{"formula": "octafluorocyclobutane adsorbed on hydroxylated bixbyite In2O3(111), with 3.4 bridging OH per nm²", "case": "adsorbed without dissociation, 0.56/nm²", "xc": "RPBE-D3//r²SCAN+rVV10", "remark": "not checked against measurements", "adsorption energy (negative if bound) [eV]": -0.31}
{"formula": "O2 adsorbed at Rh(111) with 2.5 nm⁻² of pre-adsorbed Me-amd", "case": "1.57 nm² cell, Me-amd: N,N'-dimethylacetamidinate", "xc": "r²SCAN+rVV10//rev-vdW-DF2", "remark": "the same calculation in rev-vdW-DF2 missed its lab check on clean surfaces; the slab's lower magnetic state isn't used", "adsorption energy (negative if bound) [eV]": -2.03}
{"formula": "Mo(acac)3 adsorbed on Mo(110) precovered with 9.1 H per nm²", "case": "1.75 nm² cell, acac: acetylacetonate", "xc": "optB88-vdW//rev-vdW-DF2", "remark": "the same calculation in rev-vdW-DF2 missed its lab check on clean surfaces", "adsorption energy (negative if bound) [eV]": -5.32, "change in adsorption energy from the clean surface (positive if weaker) [eV]": 1.19}
{"formula": "GaMe3 adsorbed on GaAs(100)-(2×2), ending in As dimers with one H each", "case": "adsorbed without dissociation, 0.78/nm²", "xc": "rev-vdW-DF2//r²SCAN+rVV10", "remark": "not checked against measurements", "adsorption energy (negative if bound) [eV]": -0.65}